compound; space group; functional; formation enthalpy [eV per atom]
monoclinic ScHfO3(OH); #14; r2SCAN; -3.21
tetragonal YSn4; #87; r2SCAN; -0.27
monoclinic HfV2N3; #12; r2SCAN; -1.50
Ti2Ru2Au2Al; I4/mmm; r2SCAN; -0.67